DFT results

crystal; space group; system; method; e²qQ/h for ¹¹B [MHz]; N↑ − N↓ in the atom's Voronoi cell [electrons]
h-boron nitride; P6_3/mmc, #194; boron–aluminum complex (B_N–Al_B), at the measured lattice, charge -1, spin 1/2, about Cs symmetry, nucleus: B with 3 B at 1.62 to 1.82 Å and 1 Al at 1.91 Å, part of the defect and with the most spin; r²SCAN on HSE06 geometries; 2.59; 0.516